Simulation summary

At the ωB97M-V//r2SCAN+rVV10 level, the reaction OH* + CF3COOH → O2CCF3* + H2O on amorphous SiO2 with 4.1 OH per nm² (1.45 nm² cell) (remark: r2SCAN+rVV10 missed its lab check on barriers; one patch of a glass that a learned potential made; the slab has a lower form) shows an E_a from the adsorbed state of 1.18 eV and an apparent activation energy relative to the separated reactants of 0.20 eV.

At the optB88-vdW//r2SCAN+rVV10 level, the reaction Si-H* + AsH3 → Si-AsH2* + H2 on H/Si(110) (1 H on each first-layer Si) (simulation cell cross-section 1.25 nm²) (remark: r2SCAN+rVV10 missed its lab check on barriers) shows an E_a from the adsorbed state of 1.99 eV and an apparent activation energy relative to the separated reactants of 1.78 eV.

According to HSE06-D3(BJ)//r2SCAN+rVV10, the reaction N-H* + SiMe3(NMe2) → N-SiMe3* + HNMe2 (SiMe3(NMe2) = (dimethylamino)trimethylsilane) on β-Si3N4(0001) with 6.0 Si-H and 6.0 NH per nm² (1.50 nm² cell) (remark: r2SCAN+rVV10 missed its lab check on barriers) has an E_a from the adsorbed state of 2.08 eV and an apparent activation energy relative to the separated reactants of 1.39 eV.

According to r2SCAN+rVV10, the etch step (*Si)SiF3 + *Ge-F → *Si + *Ge + SiF4(g) (SiF4 leaving, with a neighbour's F; once the site has reacted with 2 F2) on Si₀.₅Ge₀.₅(100)-(2×1) with one F per dimer atom (initial bonded neighbors of one Si at the site: F 1.56 Å, F 1.59 Å, F 1.60 Å, Si 2.34 Å, 1.22 nm² slab cell) (remark: this method missed its lab check on barriers; one random arrangement of the alloy) has an activation energy E_a of 0.78 eV and an E_a,rev (from an intermediate) of 1.10 eV.

At the rev-vdW-DF2//r2SCAN+rVV10 level, the reaction SiHCl3(g) → SiCl3* + H* (dissociative adsorption) at two bonded surface atoms (bare Ge and bare Ge) on Ge(110) surface with its remaining dangling bonds terminated by H (periodic surface cell, 1.36 nm²) (remark: r2SCAN+rVV10 missed its lab check on barriers) shows an activation barrier from the adsorbed state of 0.97 eV, a TS energy vs. separated reactants of 0.62 eV, a reverse activation energy of 1.82 eV and an overall kinetic barrier (largest cumulative energy climb between any state and a later one) of 0.97 eV.